formula & space group & system & method & result \\
\hline
monoclinic HgCd5Se4Te2 & #8 & Te-site Bi (Bi(Te)) (next to 3 Cd and 1 Hg), 1 in every 6 substituted & PBEsol+D3(BJ) & computed gap between filled and empty levels 0.000 eV \\
MgCdZn2O4 & I-4 & As substituting for O, 1 in 16 & HISS & computed gap between filled and empty levels 0.000 eV \\
stannite-type CZGS & - & Zn-site Ir (Ir(Zn)), 1 in every 4 substituted & hybrid DFT (HSE06) & computed gap between filled and empty levels 0.000 eV \\
tetragonal FeK2GeTe4 & #121 & Fe-site Ag (Ag(Fe)), 1 in every 4 substituted & DFT-PBEsol & computed gap between filled and empty levels 0.000 eV \\
triclinic Co2Rb5O4 & #2 & Co-site Fe (Fe(Co)) (3-fold site), 1 in every 8 substituted & r²SCAN0 & computed gap between filled and empty levels 3.311 eV; net spin moment of the cell 21 μB; largest spin moment on one atom 3.364 μB \\
rhombohedral SnCr2MnO6 & #146 & Mn-site Fe (Fe(Mn)), 1 in every 4 substituted & hybrid DFT (HSE06) & computed gap between filled and empty levels 2.264 eV; net spin moment of the cell 5 μB; largest spin moment on one atom 4.547 μB \\
CdI2-type nickel dioxide & - & Ni-site Cu (Cu(Ni)), 1 in every 9 substituted & HSE06+D3(BJ) & computed gap between filled and empty levels 0.000 eV; net spin moment of the cell 1 μB; largest spin moment on one atom 0.690 μB \\
orthorhombic NiBaO2 & #63 & Ni-site In (In(Ni)), 1 in every 8 substituted & DFT-PBEsol & computed gap between filled and empty levels 0.000 eV \\
cubic KF (potassium fluoride) & #221 & F-site S (S(F)), 1 in every 16 substituted & ωB97X & computed gap between filled and empty levels 5.565 eV; net spin moment of the cell 1 μB; largest spin moment on one atom 0.532 μB \\
monoclinic ordered GaAs0.25Sb0.75 & #8 & neutral vacancy on the Ga sublattice (V(Ga)) (site 4 of 6), calculated in a cell of 32 atoms & WC & computed gap between filled and empty levels 0.000 eV \\
Y3InO6 & R-3 & Ti substituting for Y, 1 in 12 & HISS & computed gap between filled and empty levels 3.808 eV; net spin moment of the cell 1 μB; largest spin moment on one atom 0.776 μB \\
tetragonal MnRb2Cl5Br & #107 & - & DD-RSH-CAM & computed gap between filled and empty levels 2.039 eV; largest spin moment on one atom 3.911 μB \\